Simulation summary

Q: What does r2SCAN+rVV10 give for KHgSb [P63/mmc]?
A: The total magnetic moment per atom is 0.00 μB/atom.

Q: What does DFT-r2SCAN give for Ti6RuPb2 [P-62m]?
A: The total magnetic moment per atom is 0.00 μB/atom.

Task: estimate the optB86b-vdW result for Na2Ca2N [R-3m].
Answer: total magnetic moment per atom 0.00 μB/atom

Task: estimate the r2SCAN+rVV10 result for CdBr2·H2O [Pnma].
Answer: total magnetic moment per atom 0.00 μB/atom

Q: What does DFT-r2SCAN give for SrAuAl [P4/nmm]?
A: The total magnetic moment per atom is 0.00 μB/atom.

Task: estimate the DFT-r2SCAN result for rock-salt CV [Fm-3m, No. 225].
Answer: total magnetic moment per atom 0.00 μB/atom

Q: What does DFT-PBEsol give for Ca3N3Rh [P6_3/m, No. 176]?
A: The total magnetic moment per atom is 0.00 μB/atom.

Q: What does DFT-r2SCAN give for As2PbZn2 [P-3m1, No. 164]?
A: The total magnetic moment per atom is 0.00 μB/atom.

Task: estimate the DFT-PBE result for Ca5Ge2Tl [I4/mcm, No. 140].
Answer: total magnetic moment per atom 0.00 μB/atom

Q: What does DFT-r2SCAN give for TbTl7 [P4/mmm, No. 123] (remark: 4f moments left out)?
A: The total magnetic moment per atom is 0.00 μB/atom.

Q: What does r2SCAN+rVV10 give for Ba2Bi2Sn [Immm, No. 71]?
A: The total magnetic moment per atom is 0.00 μB/atom.

Task: estimate the DFT-r2SCAN result for tetragonal BaNi2P4.
Answer: total magnetic moment per atom 0.00 μB/atom